compound	space group	system	functional	WF [eV]
Ti3AuAl2	Cmmm	(010) surface, 17.6 Å film	HSE	4.16
tetragonal IrNiSi (iridium nickel silicide)	P4/nmm, No. 129	(100)-oriented surface, 12.2 Å thin film	r2SCAN+rVV10	5.25